Computed values

Si–O bond cleavage in the silicon oxynitride cluster model Si(NH2)3-OSiH3 by HF in aqueous solution, associative pathway, 3 additional explicit waters, etchant concentration 1 mol/L by ωB97M-V/C-PCM//B3LYP-D4 (remark: this method missed its lab check) -> Gibbs energy of the third intermediate relative to the separated reactants (adduct, 25 °C) -56.6 kJ/mol, Gibbs energy of the fourth transition state relative to the separated reactants (Si-O breaks, 25 °C) 13.3 kJ/mol, Gibbs energy of the product complex relative to the separated reactants (25 °C) -52.1 kJ/mol